Simulation summary

Crystal & Space group & System & Functional & Result \\
\hline
tetragonal FePt4Zn & P4/mmm & -4.5% (001) biaxial strain & PET-OMat-S (machine-learned potential) & energy relative to the unstrained cell 48.51 meV/atom; mean in-plane stress, positive in tension -13.96 GPa \\
tetragonal ScPd6Sb & P4/mmm & -1.2% (100) biaxial strain & r2SCAN meta-GGA & calculated band gap 0.00 eV \\